Calculated properties

neptunium trifluoride (NpF$_{3}$) in P6$_{3}$/mmc, no. 194
functional: r2SCAN+rVV10
largest atomic moment: 3.49 μB
magnetisation: 0.88 T
lead of parallel spins over the best other order: 1 meV per magnetic atom

Mn2GaN4 in Fd-3m
functional: r2SCAN
largest atomic moment: 2.57 μB
magnetisation: 0.85 T
size of the spin polarisation at Fermi level: 100 %
lead of parallel spins over the best other order: 89 meV per magnetic atom

NiMo2O6 in P21212
functional: HSE06
largest atomic moment: 1.70 μB
magnetisation: 0.00 T
lead of parallel spins over the best other order: -11 meV per magnetic atom

MnMg$_{2}$NaTe$_{4}$ in Pmn2$_{1}$, no. 31
functional: PBE
largest atomic moment: 3.83 μB
magnetisation: 0.17 T
size of the spin polarisation at Fermi level: 100 %
lead of parallel spins over the best other order: 30 meV per magnetic atom

AgBa$_{2}$O$_{3}$ in Immm, no. 71
functional: r2SCAN
largest atomic moment: 0.13 μB
magnetisation: 0.00 T
lead of parallel spins over the best other order: -8 meV per magnetic atom

Be$_{2}$RhCo in Fm-3m, no. 225
functional: PBEsol
largest atomic moment: 0.50 μB
magnetisation: 0.18 T
size of the spin polarisation at Fermi level: 53 %
lead of parallel spins over the best other order: 12 meV per magnetic atom

MnCO3 (manganous carbonate) in P2/c, no. 13
functional: r2SCAN+U
largest atomic moment: 4.28 μB
magnetisation: 0.00 T
lead of parallel spins over the best other order: -8 meV per magnetic atom
experimental value: MnCO3 (calcite, R-3c): ordered moment 5 μB (for Mn)

manganese metasilicate (MnSiO$_{3}$) in Cc, no. 9
functional: r2SCAN
largest atomic moment: 3.98 μB
magnetisation: 0.00 T
lead of parallel spins over the best other order: -48 meV per magnetic atom

EuRbO$_{2}$ in R-3m, no. 166
functional: r2SCAN+rVV10
remark: the magnetic order is undecided
largest atomic moment: 6.00 μB
magnetisation: 0.99 T
lead of parallel spins over the best other order: 0.0 meV per magnetic atom

Mo$_{3}$V$_{2}$Li$_{5}$O$_{10}$ in P1, no. 1
functional: r2SCAN+U+rVV10
largest atomic moment: 1.67 μB
magnetisation: 0.00 T
lead of parallel spins over the best other order: -197 meV per magnetic atom

EuSeO3 in Pmn21
functional: r2SCAN
remark: the magnetic order is undecided
largest atomic moment: 6.70 μB
magnetisation: 0.96 T
lead of parallel spins over the best other order: 1 meV per magnetic atom

Mn2NiZnAs2 in C2
functional: r2SCAN
largest atomic moment: 4.01 μB
magnetisation: 0.00 T
size of the spin polarisation at Fermi level: 0.0 %
lead of parallel spins over the best other order: -54 meV per magnetic atom

EuBi2O4I in P4/mmm
functional: r2SCAN
largest atomic moment: 6.01 μB
magnetisation: 0.00 T
lead of parallel spins over the best other order: -3 meV per magnetic atom

CoVTaB$_{5}$ in Amm2, no. 38
functional: r2SCAN
largest atomic moment: 0.66 μB
magnetisation: 0.00 T
size of the spin polarisation at Fermi level: 0.0 %
lead of parallel spins over the best other order: -14 meV per magnetic atom

Al$_{2}$Fe$_{3}$Ag$_{5}$S$_{10}$ in Pm, no. 6
functional: r2SCAN
largest atomic moment: 3.45 μB
lead of parallel spins over the best other order: -379 meV per magnetic atom

Fe$_{3}$O$_{4}$F in C2, no. 5
functional: r2SCAN+U
largest atomic moment: 3.91 μB
magnetisation: 0.00 T
lead of parallel spins over the best other order: -156 meV per magnetic atom

MnGe$_{5}$As$_{2}$ in P3m1, no. 156
functional: r2SCAN
largest atomic moment: 3.81 μB
magnetisation: 0.00 T
size of the spin polarisation at Fermi level: 0.0 %
lead of parallel spins over the best other order: -263 meV per magnetic atom

BaLaFe7 in R-3m
functional: r2SCAN
largest atomic moment: 2.85 μB
magnetisation: 1.30 T
size of the spin polarisation at Fermi level: 62 %
lead of parallel spins over the best other order: 67 meV per magnetic atom

AuVS2 in P63/mmc
functional: r2SCAN
largest atomic moment: 0.79 μB
magnetisation: 0.00 T
lead of parallel spins over the best other order: -18 meV per magnetic atom

TiVO4 in Pnc2
functional: r2SCAN
largest atomic moment: 0.81 μB
magnetisation: 0.20 T
lead of parallel spins over the best other order: 5 meV per magnetic atom

Sr3Co2O5Cl2 in Ccce
functional: r2SCAN+U
largest atomic moment: 2.79 μB
magnetisation: 0.00 T

LaCu7O12 in Im-3
functional: r2SCAN
largest atomic moment: 0.75 μB
magnetisation: 0.00 T
lead of parallel spins over the best other order: -95 meV per magnetic atom

NaMnB2O5 in C2/c
functional: r2SCAN+U
largest atomic moment: 3.33 μB
magnetisation: 0.49 T
lead of parallel spins over the best other order: 1 meV per magnetic atom

PtRhCe in Imma, no. 74
functional: r2SCAN
largest atomic moment: 0.94 μB
magnetisation: 0.21 T
size of the spin polarisation at Fermi level: 49 %
lead of parallel spins over the best other order: 8 meV per magnetic atom